1. GaN: the GaN(10−10) surface with 1 Mg and 1 O added, structure 563e2b: PBEsol energy relative to the starting structure -0.27 eV
2. UPoO [P4/nmm]: r2SCAN cell volume per atom 24.7 Å³ per atom
3. Ba2FeNbO6 [Fm-3m], pair: Fe Nb: a learned potential, in random cells that it relaxed and DFT didn't MLIP ordering energy (MLIP-relaxed cells, no DFT relaxation) 11 meV/atom
4. Ag2Si2O5 [P21]: r2SCAN cell volume per atom 14.3 Å³ per atom
5. monoclinic RhBi2(100): RPBE energy of oxygen adsorption with the revised Perdew–Burke–Ernzerhof (RPBE) functional 1.26 eV, CO adsorption energy (RPBE) -1.33 eV, RPBE adsorption energy of O relative to that of CO 2.59 eV
6. thallium aluminum selenide Tl3AlSe4 [I-42m]: r2SCAN+rVV10 density 7.29 g cm⁻³, energy relative to competing phases 6 meV/atom, cohesion energy 3.32 eV atom⁻¹
7. U [Fm-3m], no spin: PBE formation energy per atom 0.39 eV atom⁻¹
8. GaSbO4 [I41md]: HSE06 calculated band gap 2.91 eV
9. intermetallic Pd3Ga4Sn3(110) [Im-3m]: r2SCAN+rVV10 WF 4.38 eV
10. rhombohedral YOF [R-3m]: r2SCAN+D4 density 5.26 g cm⁻³, energy relative to competing phases -29 meV/atom [experimental value: density = 5.23 g/cm³ (rhombohedral, powder, X-ray density, X-ray diffraction)]
11. PbSbF9 [R-3]: optB86b-vdW density 5.39 g cm⁻³, energy relative to competing phases 36 meV/atom
12. thorium tungsten oxide ThW2O8 [P-3m1]: r2SCAN, averaged at 300 K ⟨m_h*⟩ 5.20 mₑ
13. intermetallic BaRh2Pb2 [I4/mmm]: PBE density 9.59 g cm⁻³, energy relative to competing phases 12 meV/atom, cohesion energy 4.14 eV atom⁻¹, density of states at the Fermi energy 0.35 per eV per atom
14. Be-ZIF with CH3 at the 2-position and Cl at the 4- and 5-positions of the linker: PBE-D3 optical index n 1.527, static dielectric constant (k value) 2.62, maximum cavity diameter 8.23 angstrom
15. strontium osmium oxide SrOsO5 [P212121]: r2SCAN+rVV10 formation energy per atom -1.75 eV atom⁻¹
16. barium tin fluoride BaSnF6 [R-3m]: r2SCAN formation energy per atom -3.36 eV atom⁻¹